Simulation summary

Within r²SCAN, PdZn5 (P-62m) is found to have a V/N of 13.9 Å^3/atom.
Within PBEsol, MgCdPt3Si (R3m) is found to have a V/N of 16.1 Å^3/atom.
Within PBEsol, HgAs2 (P-3m1) is found to have a V/N of 22.4 Å^3/atom.
Within PBEsol, Mo4Co3 (P6/mmm) is found to have a V/N of 12.9 Å^3/atom.